With HSE06+D3, we obtain for a two-dimensional structure of IrPS3Se [C2/m] (1 monolayer) an avg. NN distance rNN of 2.132 Å, a thickness between the outermost atoms of 3.349 Å, a cell parameter a of 7.394 Å and a b lattice parameter of 11.34 Å.

Calculations on the (0 1 0) facet of La2Cu2O5 (lanthanum copper oxide) [Pbam] (film thickness 15.6 Å) with r2SCAN yield an avg. NN distance rNN of 2.024 Å, a slab thickness between the outermost nuclei of 14.72 Å and a minimum distance between any two atoms of 1.892 Å.

Calculations on the (11-20) facet of HfTiN (hafnium titanium nitride) [P3m1] (film thickness 6.2 Å) with r2SCAN yield an avg. NN distance rNN of 2.035 Å, a slab thickness between the outermost nuclei of 4.707 Å and a minimum distance between any two atoms of 1.933 Å.

Calculations on a thin film exposing the (001) face of Ag-Zn-Ga compound Ag8Zn2Ga (≈12-Å-thick layer with the outermost Ag substituted by Li, indices in the ordered crystal's lattice basis) with PBEsol yield an avg. NN distance rNN of 2.696 Å, a thickness between the outermost atoms of 11.61 Å and a substituent–host nearest-neighbor distance in the film of 2.741 Å.

Calculations on the (11-20) surface of YAgS2 [P3m1] (8.0 Å film) with HSE06 yield an avg. NN distance rNN of 2.493 Å, a slab thickness between the outermost nuclei of 6.401 Å and a minimum distance between any two atoms of 2.379 Å.

Calculations on the (0 1 0) facet of SnSi8C [Cm] (film thickness 3.7 Å) with r2SCAN yield an avg. NN distance rNN of 2.114 Å, a slab thickness between the outermost nuclei of 2.815 Å and a minimum distance between any two atoms of 1.767 Å.

With r2SCAN, we obtain for the (10-10) facet of Mg-Hf-Sn compound MgHfSn2 [R-3m] (film thickness 3.8 Å) an avg. NN distance rNN of 2.997 Å, a slab thickness between the outermost nuclei of 3.313 Å and a minimum distance between any two atoms of 2.823 Å.

Calculations on the (10-10) facet of Sr-Pt-Zn compound SrPtZn [P-62m] (film thickness 6.3 Å) with r2SCAN yield an avg. NN distance rNN of 2.772 Å, a slab thickness between the outermost nuclei of 5.264 Å and a minimum distance between any two atoms of 2.641 Å.

With PBEsol, we obtain for the (11-20) facet of GdAl2Si2 (gadolinium aluminum silicide) [P-3m1] (film thickness 8.3 Å) an avg. NN distance rNN of 2.566 Å, a slab thickness between the outermost nuclei of 6.575 Å and a minimum distance between any two atoms of 2.473 Å.

Calculations on the (100) surface of TiV2Mn [Immm] (8.8 Å film) with PBEsol yield an avg. NN distance rNN of 2.449 Å, a slab thickness between the outermost nuclei of 7.342 Å and a minimum distance between any two atoms of 2.378 Å.

Calculations on the (1 1 0) facet of TiVO4 (titanium vanadium oxide) [Pmma] (film thickness 6.6 Å) with PBEsol yield an avg. NN distance rNN of 1.789 Å, a slab thickness between the outermost nuclei of 7.131 Å and a minimum distance between any two atoms of 1.591 Å.

Calculations on the (11-20) facet of ordered In0.5Al0.5P0.25As0.75 [P3m1] (film thickness 10.3 Å) with HSE06 yield an avg. NN distance rNN of 2.467 Å, a slab thickness between the outermost nuclei of 9.153 Å and a minimum distance between any two atoms of 2.281 Å.

Calculations on the (1 0 0) facet of Tl2CdGeS4 [I-42m] (film thickness 3.8 Å) with HSE06 yield an avg. NN distance rNN of 2.533 Å, a slab thickness between the outermost nuclei of 2.297 Å and a minimum distance between any two atoms of 2.241 Å.

With r2SCAN, we obtain for the (1 1 0) facet of ordered Hf0.2Ti0.8N [I4/mmm] (film thickness 4.3 Å) an avg. NN distance rNN of 2.069 Å, a slab thickness between the outermost nuclei of 2.256 Å and a minimum distance between any two atoms of 2.051 Å.

With HSE06, we obtain for the (0 0 1) facet of LiPoO2Br [P2_1/m] (film thickness 14.3 Å) an avg. NN distance rNN of 2.140 Å, a slab thickness between the outermost nuclei of 13.03 Å and a minimum distance between any two atoms of 1.889 Å.

With r2SCAN, we obtain for the (11-20) surface of RhPt3 [R-3m] (5.5 Å film) an avg. NN distance rNN of 2.628 Å, a slab thickness between the outermost nuclei of 3.968 Å and a minimum distance between any two atoms of 2.609 Å.